Computed values

LAK on r²SCAN geometries gives an O atom (bonded to 1 In and 2 Ga; 2.95 Å from the defect) at an O vacancy (charge 0; the missing O was bonded to 3 In and 1 Ga; nearest metals Ga at 1.8 Å, In at 2.0 Å, In at 2.3 Å, In at 2.6 Å and Ga at 3.6 Å) in amorphous InGaZnO4 (a-InGaZnO4) (remark: such values missed their lab check; a learned potential made the glass; it may ionize in a larger cell) a ¹⁷O C_Q of 5.15 MHz.

r²SCAN-D4//ωB97X-D3(BJ) predicts that gaseous GeCl3(NEtMe) (name: trichloro(ethylmethylamino)germane) (remark: not checked against measurements) has an IP_vert of 8.70 eV, an EA (adiabatic) of 1.52 eV and a vertical detachment energy of the anion of 3.08 eV.

DFT (PBEsol) gives polar orthorhombic (Pca21) HfO2 with Lu on 3.12% of the cation sites and Nb on 3.12% of the cation sites (stress-free, one quasi-random Hf30LuNbO64 cell, single domain, axis 1 the long one and 3 along the polarization as counted from fluorite) (remark: not checked against measurements) a piezoelectric charge constant d33 of -1.9 pm/V, a piezoelectric charge constant d31 of -2.9 pm/V, a piezoelectric charge constant d32 of -1.9 pm/V, a piezoelectric charge constant d15 of -2.6 pm/V, a piezoelectric charge constant d24 of 7.9 pm/V and a d33,f (clamped film, along c) of -3.46 pm/V.

HSE06 hybrid DFT gives oxygen vacancy with incorporated nitrogen near the interface between amorphous Al2O3 and the amorphous InGaZnO4 beneath it (6.4 Å into the amorphous InGaZnO4 from interface 1) (remark: one site in one model; a metastable level; this method missed its lab check) a trap energy ET − EV for the 0/-1 transition, with respect to the a-InGaZnO4 valence band of 1.49 eV.

harmonic transition-state theory on rev-vdW-DF2 gives acac* + CH3CH2OH* → Hacac* + CH3CH2O* on Mo(110) (Hacac: acetylacetone (enol), acac: acetylacetonate) (remark: this method missed its lab check on barriers) a log10 of the reverse rate constant in s⁻¹ at 300 °C, per site at unit coverages of 9.2.

r²SCAN+rVV10 predicts that a tetragonal P4mm BaTiO3(001) ferroelectric capacitor with Ir(001) electrodes under short-circuit boundary conditions (16 cation planes thick, ending in TiO2 below and BaO above, fcc Ir strained to fit the film, abrupt single-domain model, polarized toward the top interface, planes counted from the interface that the polarization points away from) (remark: not checked against measurements) has an out-of-plane component of the cation–anion relative polar displacement for cation layer 1 of 0.06 Å, an out-of-plane component of the cation–anion relative polar displacement for cation layer 2 of 0.18 Å, an out-of-plane component of the cation–anion relative polar displacement for cation layer 3 of 0.16 Å, an out-of-plane component of the cation–anion relative polar displacement for cation layer 4 of 0.16 Å, an out-of-plane component of the cation–anion relative polar displacement for cation layer 5 of 0.16 Å and an out-of-plane component of the cation–anion relative polar displacement for cation layer 6 of 0.15 Å.

harmonic transition-state theory on optB88-vdW//rev-vdW-DF2 gives the reaction RhF6* + Si* → RhF5* + SiF* on Si-terminated MnP-type RhSi(011) (axes b < a < c) (remark: the same calculation in rev-vdW-DF2 missed its lab check on barriers; the path may rise further; only an estimate, as no saddle converged) a log10 of the reverse rate constant in s⁻¹ at 300 °C, per site at unit coverages of -8.2.

TASK on r²SCAN geometries predicts that ZnO (space group P6_3mc) doped with 5.9×10²⁰ cm⁻³ of F replacing 1.39% of the O atoms (periodic array of neutral dopants, at the undoped r2SCAN lattice, no spin-orbit coupling) (remark: not checked against measurements) has a height of the Fermi level above the conduction band bottom for rigid-band doping of the pure crystal to the same free-electron density of 0.789 eV and a rigid-band DOS at EF of the host at the same n-type carrier concentration of 1.4e+21 per eV per cm³.

DFT-LDA gives Si-substituted Pca2₁ ZrO2, 6.25% of cation sites ((001) film at -2% biaxial strain, one quasi-random Zr30Si2O64 cell) (remark: not checked against measurements) a cell length a of 5.132 Å, a lattice constant b of 4.904 Å and a unit-cell edge c of 5.067 Å.

r2SCAN meta-GGA gives interstitial H in amorphous In-Ga-Zn oxide (In:Ga:Zn = 2:1:3) (162-atom sample no. 3) (remark: a learned potential made the glass; not checked against measurements; the RPA puts such levels lower in energy) an energy below the CB edge at which the formation energies of the most stable +1 site and the most stable -1 site cross (hydride only for charge -1) of -0.94 eV and an E_CBM − ε(+1/-1), each charge state in its own ground-state site of -0.74 eV.

HSE06 hybrid DFT gives a substitutional nitrogen impurity at the oxygen site next to interstitial fluorine in alpha-quartz silicon(IV) oxide (charge -1, spin 1/2, about C1 symmetry, nucleus: O with 2 Si at 1.61 to 1.62 Å, 2.8 Å from the atom with the most spin) a ¹⁷O A-tensor eigenvalue of smallest magnitude of -0.18 MHz, a principal component of A(¹⁷O) with the second-largest magnitude of -0.32 MHz, a ¹⁷O HFC principal value Aii (greatest in magnitude) of -9.97 MHz and a core-polarization contribution to the ¹⁷O isotropic hyperfine coupling constant of 2.31 MHz.

optB88-vdW//rev-vdW-DF2 predicts that C2H4* + O* -> CH2CH* + OH* on W (110) (remark: the same calculation in rev-vdW-DF2 missed its lab check) has an activation energy relative to the separately adsorbed reactants of 1.49 eV.

HSE06 hybrid DFT predicts that a substitutional arsenic impurity at the silicon site in β-trisilicon tetranitride (in its lowest form at each charge) (remark: not checked against measurements) has a transition level ε(-3/-1) measured from the VBM of 4.92 eV, a d(ET − EV)/dp, -1/-3 level of 13 meV/GPa and a d[EC − ε(-1/-3)]/dP of 1 meV/GPa.

r²SCAN+rVV10 gives SiMe2Cl2 adsorbed on Ru(0001), with a quarter layer of O in hcp hollows (2×2) (coverage 0.99 per nm², reacted: split into SiC2H6Cl (on O and Ru) and Cl (on Ru), 1 Si-Cl bond opened) (remark: not checked against measurements; other products may be lower) a reactive chemisorption energy, gas-phase reference (negative = exothermic) of -2.26 eV.

ωB97X-D3(BJ) gives gaseous IrCp(CO)(SMe2) (name: carbonyl(cyclopentadienyl)(dimethyl sulfide)iridium) a net atomic charge of iridium in the Hirshfeld scheme of -0.04 e, a Cp ligand charge (Hirshfeld) of -0.04 e, a sum of Hirshfeld atomic charges over the CO ligand of -0.16 e and a Hirshfeld charge on the dimethyl sulfide ligand of 0.23 e.

a mean-field microkinetic model on RPBE//rev-vdW-DF2 (worse than guessing on published processes) predicts that thermal ALD of TiAl on Al-terminated γ-TiAl(110) from TiCpCl3, then AlI3, then H2 (doses: 10 Pa for 2 s then 100 Pa for 10 s then 100 Pa for 10 s, with 5 s purges) (remark: this model missed its lab check; the model has no sink for the precursor's carbon, so any that stays limits growth; saturation is unsure, as dense layers rebuild the surface; etching, with solid C favoured; that may be false, as this functional puts deposition too far uphill; the amount may depend on the film's assumed reach) has a net Al deposition per ALD cycle at 400 °C of -7.5 atoms/nm² and a net Ti deposition per ALD cycle at 400 °C of -7.5 atoms/nm².

HSE06 hybrid DFT gives V_O defect in amorphous Ga2O3 (180-atom sample no. 3) (remark: a learned potential made the glass; not checked against measurements) a percolation threshold energy for long-range hopping above the most stable site, charge state +2 of 1.55 eV.

DFT (PBEsol) gives Cu_3 on single-layer MoS2 (unreacted with the surface) (remark: the same calculation in r2SCAN+rVV10 missed its lab check) an energy of the heaped or upright form less the flat-lying form of -0.29 eV.

ωB97X-D3(BJ) gives gaseous TiCl2(NH2)2⁺ (doublet, cation of: diamidodichlorotitanium) a vibrational zero-point energy of 1.430 eV.

r2SCAN meta-GGA gives vacancy-mediated sodium diffusion in ZrN (zirconium(III) nitride) in Fm-3m (on Zr's site, paired with a vacancy of Zr) (remark: this method missed its lab check) an activation energy of diffusion at a fixed vacancy concentration of 3.86 eV.

rev-vdW-DF2//r²SCAN+rVV10 predicts that bis(cyclopentadienyl)cobalt adsorbed on a full inhibitor layer of aniline (bound by aniline → C6H6N* + ½ H2; 2.0 per nm²), less one molecule per cell, on clean (0001) facet of Co (1.47 nm² cell) (remark: not checked against measurements) has a molecular E_ads, negative for exothermic adsorption of -1.03 eV.

r²SCAN-D4/SMD//B3LYP-D4 gives the aqueous cleavage of the Si-H bond of Si(OSiH3)3-H (a cluster model of silicon's native oxide) by HF with H3O⁺ (3 further explicit waters, etchant at 1 mol/L, its parts already together, associative path) (remark: this method missed its lab check; the change with temperature is unreliable) a log10 of the Eyring rate constant per bond (s⁻¹) at 80 °C and 1 M preassociated etchant of -1.1.

rev-vdW-DF2 predicts that the surface reaction Al(CH3)F_ads → Al(CH3)_ads + F_ads on RhAl(110), Al/Rh termination has a d(Al–F) at the transition state for the bond being cleaved of 2.57 Å, an absolute value of the transition-state imaginary frequency, frozen slab of 135 1/cm, a net charge on the adsorbate at the saddle point (Bader partitioning) of 0.18 e and a ΔE_ZPE‡ for the forward reaction of -0.02 eV.

r²SCAN on HSE06 geometries predicts that a substitutional nitrogen impurity at the oxygen site next to a substitutional nitrogen impurity at the oxygen site in monoclinic hafnium dioxide in P2_1/c (charge -1, spin 1/2, on the O site with 4 Hf at a mean 2.20 Å and the O site with 4 Hf at a mean 2.20 Å, about Ci symmetry, nucleus: N with 4 Hf at 2.11 to 2.25 Å, part of the defect and with the most spin, mean of 2 alike) (remark: this charge is never the stable one; in a test radical the isotropic part was over 25% off the all-electron value) has an a_iso(¹⁴N) of 29.1 MHz and a nitrogen-14 anisotropic hyperfine parameter (A∥ − a)/2 of 20.3 MHz.

r2SCAN meta-GGA gives interstitial iridium in CoSi2 (cobalt disilicide) in Fm-3m (remark: not checked against measurements) an E_f − E_f,min for Ir sites, Co-rich limit bounded by zero native defect formation energy of 0.81 eV, an E_f − E_f,min for Ir sites, Si-rich limit bounded by zero native defect formation energy of 1.75 eV and a defect formation energy relative to the lowest-energy Ir site, with chemical potentials halfway between their extremes of 1.28 eV.

transition-state theory on rev-vdW-DF2//r²SCAN+rVV10 gives the ligand transfer F* + Hacac → acac* + HF, which hands acac to a top Al atom (originally bonded to 2 O and 2 F) on amorphous Al2O3 with 7.2 F/nm² (1.11 nm² cell) (remark: r2SCAN+rVV10 missed its lab check on barriers; a higher saddle may lie on the way; one patch of a glass that a learned potential made; the barrier may be largely the molecule's release from another site; the surface is metastable, as it has a lower form) a log10(rate/s⁻¹) per free site, from the gas at 1 Torr and 350 °C of 1.6, a log10 of the rate constant (s⁻¹) from the adsorbed state at 150 °C of -1.4, a log10 of the rate constant (s⁻¹) from the adsorbed state at 250 °C of 1.2 and a log10 of the rate constant (s⁻¹) from the adsorbed state at 350 °C of 3.0.

HSE06 ΔSCF on r²SCAN geometries gives a Ga atom (neighbours O at 1.82, 1.82, 1.88 and 1.89 Å; nearest metal Ga at 3.05 Å) in amorphous indium-gallium oxide (1:2 In:Ga) (defect-free, quenched sample 1) (remark: not checked against measurements; a learned potential made the glass) a core-electron binding energy shift ΔCEBE of Ga 2p from the Ga mean in the defect-free film of 0.12 eV.

r²SCAN-D4//ωB97X-D3(BJ) gives the reactant complex of the gas-phase oxidative addition Ir(EtCp) + NH3 → IrH(EtCp)(NH2) (triplet) (remark: not checked against measurements; strong spin-orbit coupling is left out) a H_rel (298 K, separated reactants as zero) of -155.9 kJ/mol.

r2SCAN meta-GGA gives an O atom (bonded to 1 In and 2 Ga; 2.46 Å from the defect) at an O vacancy (charge +2; the missing O was bonded to 1 Ga and 2 Zn; nearest metals Zn at 2.0 Å, Ga at 2.1 Å, Zn at 2.3 Å, In at 3.5 Å and Ga at 3.6 Å) in a-InGaZnO (In:Ga:Zn = 4:2:3) (remark: not checked against measurements; a learned potential made the glass; without the cell's charged background, about 0.2 eV higher per unit of positive charge; with the core hole its sign may differ) an initial-state O 1s binding energy relative to the average for oxygen in the defect-free film of 0.32 eV and an initial-state ΔBE(O 1s) vs. the same atom without the defect of 0.50 eV.

harmonic transition-state theory on RPBE//rev-vdW-DF2 gives CH3C(CH2)(CH3)N* → CH3C(CH2)CH3* + N* on the Si-terminated TaSi2(10-12) surface (remark: the surface itself rearranges; the barrier may be far too high, as the path may not begin at the reactant's lowest pose) a 200 °C forward rate constant, log10(k/s⁻¹) of 7.3, a 300 °C forward rate constant, log10(k/s⁻¹) of 8.5, a 400 °C forward rate constant, log10(k/s⁻¹) of 9.3 and a log10 of the reverse rate constant in s⁻¹ at 300 °C, per site at unit coverages of 9.5.

r²SCAN-D4//ωB97X-D3(BJ) gives the gas-phase dissociative ionization e⁻ + Rh(acac)(C2H4) → Rh(acac)⁺ + C2H4 + 2 e⁻ (acac: acetylacetonato) (remark: not checked against measurements) a thermochemical reaction threshold ΔE(0 K) of 8.85 eV.

r²SCAN-D4//ωB97X-D3(BJ) predicts that vapor-phase SbH2(SH) splitting into neutral SbH2 and SH fragments (remark: not checked against measurements) has a dissociation energy at 0 K of 2.45 eV.